Q: What does r2SCAN ΔSCF on r2SCAN+rVV10 geometries give for a C atom (in C11H20O2; bonded to 3 H and C; one of 6 alike) of reacted 2,2,6,6-tetramethyl-3,5-heptanedione (enol) (turned into C12H23O2 (with CH3 from the slab, on Si)) on amorphous SiO2 with 2.1 OSiMe3 and 2.1 OH per nm² (coverage 0.69 per nm²) (remark: its lab check passed, but had no case like this; one small patch, and a learned potential made the glass; the surface is metastable, as it has a lower form; other products may be lower)?
A: The core-level C 1s binding energy (from the vacuum level of the adsorbate-free surface, calibrated to one measured line) is 289.38 eV.